r²SCAN+rVV10 predicts that C11H13ON4Cl (space group No. 1) has an average QTAIM atomic volume of C of 9.3 Å3, an average QTAIM atomic volume of H of 5.8 Å3, an average QTAIM atomic volume of O of 16.0 Å3, an average QTAIM atomic volume of N of 12.3 Å3 and an average QTAIM atomic volume of Cl of 31.2 Å3.

DFT-r2SCAN gives Pd6Ba2SiAs (space group No. 166) (remark: metallic, and in good metals electrons carry most of the heat) a B/G of 3.78, a longitudinal sound velocity v_L of 4.01 km/s, a transverse sound velocity of 1.77 km/s, a Debye-averaged speed of sound of 2.00 km/s, a Debye temperature (Θ_D) of 215 K and a minimum lattice thermal conductivity κ_min of 0.55 W/m·K.

DFT-r2SCAN gives 99Ru Mössbauer spectroscopy of GaRuVTa (space group No. 216) a Ru IS vs. Ru metal of -0.24 mm/s and a signed quadrupole coupling constant (QCC) of Ru of 0.00 mm/s.

DFT-HSE06 predicts that Bi14O24S (space group No. 8) has a calculated smallest direct gap of 3.95 eV, a calculated E_g (with SOC) of 3.56 eV and a calculated minimum direct band gap with spin-orbit coupling of 3.59 eV.